Calculated properties

Ag3P11 (Cm)
functional: r²SCAN
K0: 59 GPa

Ba4Au2O7 (P21/c)
functional: r2SCAN+U
volume: 17.5 Å^3/atom

(11-3)-oriented Ag2Au2In surface (C2/c)
functional: r²SCAN
surface energy per unit area: 0.87 J m⁻²

tetragonal barium peroxide, carriers: holes
functional: a model fitted to full electron-phonon transport (PBEsol, on bands fitted to HSE06's, with spin-orbit coupling)
highest direction-averaged hole power factor (PF), modeled by a fit to full matrix elements: 2.6 μW/(cm K²)